S2 Sm4 Sn1 (Cmcm) was studied in r2SCAN, where its shear modulus G equals 37 GPa and its tensile modulus equals 94 GPa.

Within r2SCAN, CaGa2GeN4 (I-42m) is found to have a shear modulus G of 63 GPa and a tensile modulus of 165 GPa.

ZnBeO2 (Pna21) was studied in r²SCAN+rVV10, where its shear modulus G equals 88 GPa and its tensile modulus equals 227 GPa.

Within r²SCAN+rVV10, orthorhombic Sn<sub>3</sub>Mg<sub>2</sub>Li<sub>3</sub> (Immm, no. 71) is found to have a shear modulus G of 22 GPa and a tensile modulus of 55 GPa.